Simulation summary

Within transition-state theory on optB88-vdW//r2SCAN+rVV10, the reaction O-H* + Si2H6 → O-SiH3* + SiH4 on amorphous SiO2 with 4.1 OH per nm² (1.45 nm² cell, gas at 10 Pa) (remark: r2SCAN+rVV10 missed its lab check on sticking probabilities; a higher saddle may lie on the way; an unconfirmed saddle; one patch of a glass that a learned potential made; the slab has a lower form; with estimated vibrations) is found to have a common logarithm of the net per-site reaction rate in s⁻¹ at 150 °C, competition from other reactions ignored of -14.2, a common logarithm of the net per-site reaction rate in s⁻¹ at 250 °C, competition from other reactions ignored of -11.4, a common logarithm of the net per-site reaction rate in s⁻¹ at 350 °C, competition from other reactions ignored of -9.5 and a common logarithm of the net per-site reaction rate in s⁻¹ at 450 °C, competition from other reactions ignored of -8.2.

Within transition-state theory on optB88-vdW//r2SCAN+rVV10, the reaction RuCp2 → C10H9Ru* + H* (by C-H scission; RuCp2 = bis(cyclopentadienyl)ruthenium) at a full inhibitor layer of (dimethylamino)trimethylsilane (bound by SiMe3(NMe2) → SiC5H14N* + ½ H2; 1.9 per nm²), less one molecule per cell, on bare Ru(0001) (1.57 nm² cell, gas at 10 Pa) (remark: not checked against measurements; other bonds change too; the inhibitors move aside, over an unknown barrier; with estimated vibrations) is found to have a common logarithm of the net per-site reaction rate in s⁻¹ at 150 °C, competition from other reactions ignored of 4.2, a common logarithm of the net per-site reaction rate in s⁻¹ at 250 °C, competition from other reactions ignored of 4.2 and a common logarithm of the net per-site reaction rate in s⁻¹ at 350 °C, competition from other reactions ignored of 4.1.

The reaction BuSH → SBu* + H* (by S-H scission; BuSH = butanethiol) on disordered RuO2 layer on Ru(0001), with 3.8 OH per nm² (a model of ruthenium's native oxide) (1.57 nm² surface unit cell, gas-phase pressure of 10 Pa) was studied in transition-state theory on r2SCAN+rVV10 (remark: this method missed its lab check on sticking probabilities; one patch of a glass that a learned potential made; the product can fall back, so it assumes a further step that takes 1 s), where its common logarithm of the net per-site reaction rate in s⁻¹ at 150 °C, competition from other reactions ignored equals -1.3, its common logarithm of the net per-site reaction rate in s⁻¹ at 250 °C, competition from other reactions ignored equals -1.1, its common logarithm of the net per-site reaction rate in s⁻¹ at 350 °C, competition from other reactions ignored equals -2.0 and its common logarithm of the net per-site reaction rate in s⁻¹ at 450 °C, competition from other reactions ignored equals -3.7.

Within transition-state theory on r2SCAN+rVV10, the reaction N-H* + MoO2(acac)2 → N-MoO(OH)(acac)2* (MoO2(acac)2 = bis(acetylacetonato)dioxomolybdenum) on amorphous Si3N4 with 4.3×10¹⁴ cm⁻² NH2 and 4.3×10¹⁴ cm⁻² NH (2.33 nm² surface unit cell, gas-phase pressure of 10 Pa) (remark: this method missed its lab check on sticking probabilities; its edge-sharing tetrahedra may be unusually reactive; one patch of a glass that a learned potential made; the product can fall back, so it assumes a further step that takes 1 s; the slab has a lower form; with estimated vibrations) is found to have a common logarithm of the net per-site reaction rate in s⁻¹ at 150 °C, competition from other reactions ignored of -7.6, a common logarithm of the net per-site reaction rate in s⁻¹ at 250 °C, competition from other reactions ignored of -9.3, a common logarithm of the net per-site reaction rate in s⁻¹ at 350 °C, competition from other reactions ignored of -10.4 and a common logarithm of the net per-site reaction rate in s⁻¹ at 450 °C, competition from other reactions ignored of -11.1.

Within transition-state theory on rev-vdW-DF2//r2SCAN+rVV10, the reaction Mo(C6H6)2 → C12H11Mo* + H* (by C-H scission, on the surface's metal atoms) at a full inhibitor layer of butanethiol (bound by BuSH → C4H9S* + ½ H2; 5.6 per nm²), less one molecule per cell, on bare TiN(100) (1.78 nm² cell, gas at 10 Pa) (remark: not checked against measurements; a spectator ligand has slipped on or left its metal; a structure isn't fully relaxed; assumes that the H is carried off; no saddle was found; other bonds change too; the inhibitors move aside, over an unknown barrier; the products lie above the transition state; the reference layer relaxed to a lower form; with estimated vibrations) is found to have a common logarithm of the net per-site reaction rate in s⁻¹ at 150 °C, competition from other reactions ignored of -38.3, a common logarithm of the net per-site reaction rate in s⁻¹ at 250 °C, competition from other reactions ignored of -31.0 and a common logarithm of the net per-site reaction rate in s⁻¹ at 350 °C, competition from other reactions ignored of -26.0.

The reaction [C2H3O2]H* + Ru(EtCp)2 → [C2H3O2]Ru(EtCp)* + EtCpH (Ru(EtCp)2 = bis(ethylcyclopentadienyl)ruthenium) at a full inhibitor layer of acetic acid (bound by AcOH + OH* → C2H3O2* + H2O; 3.9 per nm²), less one molecule per cell, on amorphous Ta2O5 surface with an OH density of 4.7 nm⁻² (1.27 nm² surface unit cell, gas-phase pressure of 10 Pa) was studied in transition-state theory on HSE06-D3(BJ)//r2SCAN+rVV10 (remark: not checked against measurements; from a constrained structure, not a true saddle; one patch of a glass that a learned potential made; the slab has a lower form; with estimated vibrations), where its common logarithm of the net per-site reaction rate in s⁻¹ at 150 °C, competition from other reactions ignored equals -19.1, its common logarithm of the net per-site reaction rate in s⁻¹ at 250 °C, competition from other reactions ignored equals -13.3 and its common logarithm of the net per-site reaction rate in s⁻¹ at 350 °C, competition from other reactions ignored equals -11.1.

The reaction [C5H7O2]* + HfCp2Cl2 → Cl* + [C5H7O2]Hf(C5H5)2Cl* (HfCp2Cl2 = dichlorobis(cyclopentadienyl)hafnium) at a full inhibitor layer of acetylacetone (enol) (bound by Hacac + OH* → C5H7O2* + H2O; 3.3 per nm²) on amorphous HfO2 surface with an OH density of 6.7 nm⁻² (1.19 nm² surface unit cell, gas-phase pressure of 10 Pa) was studied in transition-state theory on rev-vdW-DF2//r2SCAN+rVV10 (remark: not checked against measurements; from a constrained structure, not a true saddle; one patch of a glass that a learned potential made; the product can fall back, so it assumes a further step that takes 1 s; with estimated vibrations), where its common logarithm of the net per-site reaction rate in s⁻¹ at 150 °C, competition from other reactions ignored equals -20.2, its common logarithm of the net per-site reaction rate in s⁻¹ at 250 °C, competition from other reactions ignored equals -16.4 and its common logarithm of the net per-site reaction rate in s⁻¹ at 350 °C, competition from other reactions ignored equals -14.6.

The reaction [C5H7O2]* + HfCp2Cl2 → Cl* + [C5H7O2]Hf(C5H5)2Cl* (HfCp2Cl2 = dichlorobis(cyclopentadienyl)hafnium) at a full inhibitor layer of acetylacetone (enol) (bound by Hacac → C5H7O2* + ½ H2; 2.7 per nm²) on clean tungsten (110) surface (1.48 nm² surface unit cell, gas-phase pressure of 10 Pa) was studied in transition-state theory on r2SCAN+rVV10 (remark: not checked against measurements; an unconfirmed saddle; with estimated vibrations), where its common logarithm of the net per-site reaction rate in s⁻¹ at 150 °C, competition from other reactions ignored equals -22.3, its common logarithm of the net per-site reaction rate in s⁻¹ at 250 °C, competition from other reactions ignored equals -18.4 and its common logarithm of the net per-site reaction rate in s⁻¹ at 350 °C, competition from other reactions ignored equals -15.8.

The reaction O-H* + Ru(EtCp)2 → O-Ru(EtCp)* + EtCpH (Ru(EtCp)2 = bis(ethylcyclopentadienyl)ruthenium) at a full inhibitor layer of 3-hexyne (bound by hexyne + H* → C6H11*; 2.7 per nm²), less one molecule per cell, on amorphous TiO2 with 4.1 OH per nm² (1.46 nm² cell, gas at 10 Pa) was studied in transition-state theory on HSE06-D3(BJ)//r2SCAN+rVV10 (remark: not checked against measurements; an unconfirmed saddle; one patch of a glass that a learned potential made; the separated products may be too high; with estimated vibrations), where its common logarithm of the net per-site reaction rate in s⁻¹ at 150 °C, competition from other reactions ignored equals -18.4, its common logarithm of the net per-site reaction rate in s⁻¹ at 250 °C, competition from other reactions ignored equals -15.2 and its common logarithm of the net per-site reaction rate in s⁻¹ at 350 °C, competition from other reactions ignored equals -13.0.

Within transition-state theory on optB88-vdW//r2SCAN+rVV10, the reaction Si-H* + AcOH → Si-OAc* + H2 (AcOH = acetic acid) on Si(100)-(2×1), with one H on each dimer atom (1.18 nm² cell, gas at 10 Pa) (remark: r2SCAN+rVV10 missed its lab check on sticking probabilities) is found to have a common logarithm of the net per-site reaction rate in s⁻¹ at 150 °C, competition from other reactions ignored of -7.6, a common logarithm of the net per-site reaction rate in s⁻¹ at 250 °C, competition from other reactions ignored of -6.1, a common logarithm of the net per-site reaction rate in s⁻¹ at 350 °C, competition from other reactions ignored of -5.1 and a common logarithm of the net per-site reaction rate in s⁻¹ at 450 °C, competition from other reactions ignored of -4.3.

Within transition-state theory on r2SCAN+rVV10, the reaction [CH3O3S]* + Mo(CO)6 → [CH3O3S]Mo(CO)5* + CO at a full inhibitor layer of methanesulfonic acid (bound by MeSO3H + OH* → CH3SO3* + H2O; 3.6 per nm²), less one molecule per cell, on amorphous Al2O3 with 7.2 OH per nm² (1.11 nm² cell, gas at 10 Pa) (remark: not checked against measurements; one patch of a glass that a learned potential made; the slab has a lower form; with estimated vibrations) is found to have a common logarithm of the net per-site reaction rate in s⁻¹ at 150 °C, competition from other reactions ignored of -9.4, a common logarithm of the net per-site reaction rate in s⁻¹ at 250 °C, competition from other reactions ignored of -7.5 and a common logarithm of the net per-site reaction rate in s⁻¹ at 350 °C, competition from other reactions ignored of -6.3.

The reaction [C5H7O2]* + MoO2Br2 → Br* + [C5H7O2]MoO2Br* at a full inhibitor layer of acetylacetone (enol) (bound by Hacac → C5H7O2* + ½ H2; 3.3 per nm²) on bare Mo(110) (1.54 nm² cell, gas at 10 Pa) was studied in transition-state theory on rev-vdW-DF2//r2SCAN+rVV10 (remark: not checked against measurements; from a constrained structure, not a true saddle; the adsorbed precursor is ionized, so this holds only at about one per cell; the product can fall back, so it assumes a further step that takes 1 s; the true top may be higher; with estimated vibrations), where its common logarithm of the net per-site reaction rate in s⁻¹ at 250 °C, competition from other reactions ignored equals -14.2, its common logarithm of the net per-site reaction rate in s⁻¹ at 400 °C, competition from other reactions ignored equals -14.3 and its common logarithm of the net per-site reaction rate in s⁻¹ at 550 °C, competition from other reactions ignored equals -14.3.